Calculated properties

Calculations on the gas-phase ion-pair formation e⁻ + VCl3(NEt2) → VCl2(NEt2)⁺ + Cl⁻ + e⁻ with PBE0-D3(BJ)//ωB97X-D3(BJ) (remark: not checked against measurements) yield a thermochemical onset at 0 K of 7.55 eV.

Calculations on the gas-phase ion-pair formation e⁻ + SnHEt3 → SnEt3⁺ + H⁻ + e⁻ with CCSD(T)//ωB97X-D3(BJ) (remark: not checked against measurements) yield a thermochemical onset at 0 K of 8.67 eV.

Calculations on the gas-phase dissociative ionization e⁻ + Mo(vtms)(CO)4 → Mo(vtms)(CO)3 + CO⁺ + 2 e⁻ (vtms: vinyltrimethylsilane) with r2SCAN-D4//ωB97X-D3(BJ) (remark: not checked against measurements; a structure keeps a stray imaginary mode) yield a thermochemical onset at 0 K of 15.22 eV.

Calculations on the gas-phase dissociative electron attachment e⁻ + CoCp(CO)(thf) → CoCp(CO)⁻ + THF (thf: tetrahydrofuran) with ωB97M-V//ωB97X-D3(BJ) (remark: not checked against measurements; a ground state's spin is unsure; spin-contaminated) yield a thermochemical onset at 0 K of -0.33 eV.

Calculations on the gas-phase dissociative electron attachment e⁻ + BCl2(NiPr2) → BCl2⁻ + NiPr2 with ωB97M-V//ωB97X-D3(BJ) (remark: not checked against measurements) yield a thermochemical onset at 0 K of 3.87 eV.

With ωB97M-V//ωB97X-D3(BJ), we obtain for the gas-phase dissociative electron attachment e⁻ + LaCp2(SH) → LaCp2⁻ + SH (remark: not checked against measurements; a ground state's spin is unsure; spin-contaminated) a thermochemical onset at 0 K of 3.76 eV.

Calculations on the gas-phase ion-pair formation e⁻ + W(O)Et4 → WEt4⁺ (rearranged) + O⁻ + e⁻ with B2GP-PLYP-D3(BJ)//ωB97X-D3(BJ) (remark: not checked against measurements) yield a thermochemical onset at 0 K of 11.37 eV.

Calculations on the gas-phase dissociative electron attachment e⁻ + GaF3(NCMe) → GaF2(NCMe)⁻ (as loosely held pieces) + F (NCMe: acetonitrile) with CCSD(T)//ωB97X-D3(BJ) (remark: not checked against measurements) yield a thermochemical onset at 0 K of 2.88 eV.

Calculations on the gas-phase dissociative ionization e⁻ + Fe(acac)3 → Fe(acac)2⁺ + acac + 2 e⁻ (acac: acetylacetonato) with ωB97M-V//ωB97X-D3(BJ) (remark: not checked against measurements) yield a thermochemical onset at 0 K of 8.93 eV.

Calculations on the gas-phase dissociative electron attachment e⁻ + YCl2(OiPr) → YCl2⁻ + OiPr with CCSD(T)//ωB97X-D3(BJ) (remark: not checked against measurements) yield a thermochemical onset at 0 K of 3.62 eV.

Calculations on the gas-phase ion-pair formation e⁻ + TaCl4(hfac) → TaCl3(hfac)⁺ + Cl⁻ + e⁻ (hfac: hexafluoroacetylacetonato) with r2SCAN-D4//ωB97X-D3(BJ) (remark: not checked against measurements) yield a thermochemical onset at 0 K of 7.18 eV.

Calculations on the gas-phase ion-pair formation e⁻ + ScH(NMe2)2 → Sc(NMe2)2⁺ + H⁻ + e⁻ with ωB97M-V//ωB97X-D3(BJ) (remark: not checked against measurements) yield a thermochemical onset at 0 K of 7.78 eV.

Calculations on the gas-phase ion-pair formation e⁻ + SnCl2(OiPr) → SnCl(OiPr)⁺ + Cl⁻ + e⁻ with CCSD(T)//ωB97X-D3(BJ) (remark: not checked against measurements) yield a thermochemical onset at 0 K of 7.48 eV.

With r2SCAN-D4//ωB97X-D3(BJ), we obtain for the gas-phase dissociative electron attachment e⁻ + MoCl5(OSiMe3) → MoCl5⁻ + OSiMe3 (remark: not checked against measurements) a thermochemical onset at 0 K of -1.13 eV.

With CCSD(T)//ωB97X-D3(BJ), we obtain for the gas-phase dissociative electron attachment e⁻ + TiCl3(OEt) → TiCl2(OEt)⁻ + Cl (remark: not checked against measurements; some of this molecule's thresholds have a large triples correction) a thermochemical onset at 0 K of 2.93 eV.

Calculations on the neutral-acac loss channel Mg(OH)(acac) + e⁻ → Mg(OH)⁻ + acac for the isolated molecule (acac: acetylacetonato) with B2GP-PLYP-D3(BJ)//ωB97X-D3(BJ) (remark: not checked against measurements) yield a thermochemical onset at 0 K of 4.21 eV.